Simulation summary

Crystal & Symmetry & Case & Method & Remark & Result \\
\hline
gas-phase DEA pathway from TiF3(OH) to the fragment anion OH⁻ and its neutral counterpart TiF3 & - & - & PBE0-D3(BJ)//ωB97X-D3(BJ) & not checked against measurements & 0 K thermochemical limit for the reaction 2.88 eV \\
isolated slab with 8 metal-atom layers built from bulk P42/nmc HfO2 in the (100) orientation & - & indices referred to a 3.6 × 3.6 × 5.2 Å cell, in-plane lattice parameters optimized, as-cut areas used, clean surfaces & r2SCAN+rVV10 & not checked against measurements; the film left that phase as it relaxed, and what it became depends on the search & average bond length in cation layer 1 from the surface (averaged over both surfaces) 2.100 angstrom; average bond length in cation layer 2 from the surface (averaged over both surfaces) 2.129 angstrom; average bond length in cation layer 3 from the surface (averaged over both surfaces) 2.114 angstrom; average bond length in cation layer 4 from the surface (averaged over both surfaces) 2.118 angstrom \\
YCBr & C2/m & r2SCAN structure, axes b < a < c & r2SCAN + spin-orbit coupling + Boltzmann transport with a constant relaxation time & the same calculation in r2SCAN missed its lab check on Hall coefficients for a constant mean free path; without dispersion, so weakly bound layers or chains may lie too far apart; so anisotropic that a polycrystal's value can lie far from the mean; numerically unsure, as it hardly conducts in one direction & direction-averaged initial slope dρ_H/dB of the ordinary Hall resistivity at 295 K (negative if electron-like) -1.87 ×10⁻¹⁰ m³/C \\
Rh (fcc)/TaSi2 (C40) interface in the (111)/(0001) orientation & - & layers bottom-up, 3:1 surface cells, max. strain 1.3%, close-packed directions parallel & PBEsol + spin-orbit coupling + Landauer transport & the same calculation in r2SCAN missed its lab check on sharp joins of pure metals; an idealized interface & resistance-area product 2.32 fΩ m²; average electron reflection coefficient, incident from the bottom Rh 88.2 %; mean electron reflection probability, upper TaSi2 side 27.6 %; Landauer conductance divided by cross-sectional area 0.2499 ×10¹⁵ S/m² \\